We ran SevenNet-l3i5 (machine-learned potential) on a neutral In vacancy (site 2 of 2) in CsRbIn2O2 (Cm) (36-atom cell, from the pure elements) and found that its defect formation energy is 0.46 eV. We ran SCAN on neutral antisite Zn on the Te sublattice (next to 3 Cd and 1 Zn) in MgCd3ZnTe5 (Cm) (30-atom cell, from the pure elements) (remark: doubtful: it includes the strain energy of another functional's geometry) and found that its defect formation energy is 3.42 eV. We ran HSE06 on a neutral Li interstitial in LiInP2O7 (P21) (44-atom cell, from the pure elements) and found that its defect formation energy is -0.39 eV. We ran PBEsol on a neutral Ba vacancy (14-fold site) in Ba6PdN (C2/m) (32-atom cell, from the pure elements) and found that its defect formation energy is 1.04 eV. We ran SevenNet-0 (machine-learned potential) on a neutral Tl vacancy in ThTl2F6 (P-62m) (27-atom cell, from the pure elements) and found that its defect formation energy is 1.85 eV. When a neutral Al vacancy (site 8 of 9) in Pt4Cu2Al9 (P3m1) (45-atom cell, from the pure elements) is calculated with r2SCAN, the defect formation energy is 2.08 eV. We ran HSE06 on neutral antisite Pd on the Si sublattice (next to 3 Hf and 6 Pd) in HfPdSi (P31m) (27-atom cell, from the pure elements) (remark: doubtful: it includes the strain energy of another functional's geometry) and found that its defect formation energy is 0.82 eV. When a neutral In vacancy (site 3 of 3) in In3GaAl4Sb8 (Pm) (32-atom cell, from the pure elements) is calculated with HSE06 (remark: doubtful: it includes the strain energy of another functional's geometry), the defect formation energy is 3.09 eV. We ran HSE06 on neutral antisite Sn on the Ge sublattice (next to 1 Ge and 3 Sn) in Sn7Ge5Si4 (P1) (32-atom cell, from the pure elements) (remark: doubtful: it includes the strain energy of another functional's geometry) and found that its defect formation energy is 0.18 eV. We ran PBEsol on neutral antisite Se on the Sn sublattice in a sheet of ZrSn2Se6 (36-atom cell, from the pure elements) and found that its defect formation energy is 1.18 eV. When a neutral Sn vacancy (site 2 of 3) in SnGe (P-1) (24-atom cell, Ge-rich) is calculated with PET-OMat-S (machine-learned potential), the defect formation energy is 1.85 eV. We ran HSE06+D3(BJ) on a neutral Se vacancy (site 3 of 3) in Ga8Te4Se3S (P1) (32-atom cell, from the pure elements) (remark: doubtful: it includes the strain energy of another functional's geometry) and found that its defect formation energy is 3.38 eV. When a neutral Mn-on-Pd antisite (site 1 of 5) in MgMnPd14 (P4/mmm) (32-atom cell, from the pure elements) is calculated with r2SCAN, the defect formation energy is -1.40 eV. We ran PBEsol on a neutral Nb vacancy in AlNbO4 (C2/c) (24-atom cell, from the pure elements) and found that its defect formation energy is 16.14 eV. When a neutral Mg-on-Zn antisite in SrMg8Zn4 (C2/m) (26-atom cell, from the pure elements) is calculated with r2SCAN, the defect formation energy is 0.36 eV. When a neutral O interstitial in Cu6SnO8 (Fm-3m) (30-atom cell, from the pure elements) is calculated with MS-B86bl (remark: doubtful: it includes the strain energy of another functional's geometry), the defect formation energy is 0.84 eV. We ran optB86b-vdW on neutral antisite Co on the Au sublattice (next to 7 Al) in CoAu3Al6 (P3m1) (40-atom cell, from the pure elements) (remark: doubtful: it includes the strain energy of another functional's geometry) and found that its defect formation energy is -0.96 eV. When a neutral S interstitial in CdZn2S3 (R3m) (24-atom cell, from the pure elements) is calculated with PBEsol, the defect formation energy is 1.72 eV. When neutral antisite Cu on the Pd sublattice in Pd4Cu5 (Immm) (27-atom cell, Cu-rich) is calculated with LDA (remark: doubtful: it includes the strain energy of another functional's geometry), the defect formation energy is 0.04 eV. We ran PBEsol on a neutral Sb vacancy (site 5 of 6) in a sheet of Sb6S4Te5 (30-atom cell, from the pure elements) and found that its defect formation energy is 1.58 eV. We ran PBEsol on a neutral Au vacancy in MgAu2O4 (C2/c) (28-atom cell, from the pure elements) (remark: doubtful: it relaxed to a cell whose proportions differ from the given one's by over 8%) and found that its defect formation energy is 3.65 eV. We ran rev-vdW-DF2 on a neutral Se vacancy in SrCaSSe (R3m) (28-atom cell, from the pure elements) (remark: doubtful: it includes the strain energy of another functional's geometry) and found that its defect formation energy is 4.68 eV. When a neutral Se vacancy (site 3 of 8) in Cd5Zn3Se8 (P3m1) (48-atom cell, from the pure elements) is calculated with r2SCAN+SOC (remark: doubtful: it includes the strain energy of another functional's geometry), the defect formation energy is 3.30 eV. We ran LDA on a neutral Hg interstitial in CdHgZn3Te5 (Cm) (30-atom cell, from the pure elements) (remark: doubtful: it includes the strain energy of another functional's geometry) and found that its defect formation energy is 1.23 eV.